DFT results

- Si₄C (space group R3m), (11-20) slab, 7.0 Å thick film: PBEsol work function 4.92 eV
- titanium nickel silicide (TiNiSi₄) (space group R-3m), (11-20) slab, 5.5 Å thick film: PBEsol work function 4.69 eV
- Zr₃Ga₂ intermetallic (space group P4/mbm), (100) slab, 11.0 Å thick film: LDA work function 3.98 eV
- NiAs-type chromium monotelluride, (11-20) slab, 8.3 Å thick film: WC work function 4.34 eV